{"compound": "IrNi3Cu4", "space_group": "No. 35", "method": "LDA", "remark": "doubtful: it includes the strain energy of another functional's geometry", "formation energy [eV per atom]": 0.10}
{"compound": "LiCa5Ag5Sn", "space_group": "No. 44", "method": "HSE", "formation energy [eV per atom]": -0.30}